We ran r2SCAN on Cl at the asymmetric 52.2° grain boundary (3 -4 0)/(2 -11 10) (Σ75) in fcc Ir (lowest arrangement found, 3.61 solute atoms per nm²) (remark: not checked against measurements; the solute changed the boundary's structure; a lower structure may exist) and found that its average segregation energy per solute atom, referenced to the solute's most stable site in bulk Ir (negative = bound) is -3.79 eV.